First-principles data

HSE06-D3(BJ)//r²SCAN+rVV10 with a ωB97M-V cluster correction run on bare siloxane-terminated α-quartz SiO2(0001), reaction ZrCl4 → ZrCl3* + Cl* (dissociative adsorption), lateral cell size 1.44 nm² (remark: r2SCAN+rVV10 missed its lab check on barriers; may be largely strain) finished: ΔE‡ relative to the adsorbed reactants = 3.76 eV, energy of the transition state with respect to the infinitely separated reactants = 3.24 eV, overall activation energy (maximum energy increase from any state to any later state) = 3.76 eV